According to r²SCAN+rVV10, Ra$_4$TeI$_5$ (Immm, no. 71) has an electric field gradient V$_{zz}$ at Te of 7.64 ×10²¹ V/m² and a Te quadrupolar asymmetry parameter η$_Q$ of 0.74.
According to DFT-r2SCAN, Mn$_2$Y$_3$C$_6$ (P6$_3$/m, no. 176) has a bulk modulus B$_0$ of 140 GPa.